r²SCAN predicts that the (001) surface of beta-FeB (space group Pnma) (4.0 Å film) (remark: doubtful: it includes the strain energy of another functional's geometry) has a surface energy of 2.4 J/m2.
HISS predicts that a (010) film of K2NaGaAs2 (about 7 Å thick, with Rb for the outermost K) has an ionization energy of 2.1 eV.
PBEsol predicts that a Ge-on-B substitution (Ge<sub>B</sub>) (site 3 of 3) in AlBAs<sub>2</sub> (space group #8) (1 in 8) has a calculated gap between filled and empty levels of 0.000 eV.
LDA predicts that Ca<sub>2</sub>Pd<sub>3</sub>Ga (space group #166) (remark: doubtful: it includes the strain energy of another functional's geometry) has a formation energy of -0.8 eV/atom.
HSE06 predicts that a B-on-N substitution (B<sub>N</sub>) (next to 3 Hf and 3 Zr) in HfZrNbN<sub>2</sub> (space group #160) (7.14% B) has a density of states within about 0.4 eV of the Fermi level of 0.277 states/eV per atom.
r²SCAN predicts that FeNbGe<sub>2</sub>(100) (space group #129) (3.6 Å film) (remark: doubtful) has a surface energy of 1.7 J/m2.
r²SCAN gives a Sn-on-Si substitution (Sn<sub>Si</sub>) in Ti<sub>3</sub>C<sub>2</sub>Si MAX phase (1 in 8) a density of states within about 0.4 eV of the Fermi level of 0.299 states/eV per atom.
LDA gives KMg<sub>4</sub>Sb<sub>3</sub> (space group #123) a calculated widest gap near the Fermi level of 0.770 eV and a calculated gap between filled and empty levels of 0.770 eV.